Simulation summary

Al₂GaNiRh₂Ti₃ [Amm2] by HSE06 (remark: doubtful: the average over energy may be far from the value at the Fermi level itself, and can even change the other way) -> density of states within about 0.4 eV of the Fermi level 0.212 states/eV per atom
ZrKTe₂ [R3m], substitutional Sb impurity at the Te site (site 2 of 2), 1 in every 14 substituted by r²SCAN+SOC -> density of states within about 0.4 eV of the Fermi level 0.524 states/eV per atom
Mg2AuZn3 [R-3m], Cu substituting for Mg, 1 in 8 by optPBE-vdW (remark: doubtful) -> density of states within about 0.4 eV of the Fermi level 0.230 states/eV per atom
Al₄Cu₂AgIr [P3m1], neutral vacancy on the Ag sublattice, supercell size: 32 atoms by PBEsol -> density of states within about 0.4 eV of the Fermi level 0.253 states/eV per atom